Computed values

amorphous InGaZnO4 (cooled at 3 K/ps), O atom (bonded to 2 Ga and 1 Zn at 1.80 to 2.00 Å), defect-free, quenched sample 1
functional: LAK on r²SCAN geometries
remark: such values missed their lab check; a learned potential made the glass
¹⁷O quadrupolar coupling constant C_Q: 4.45 MHz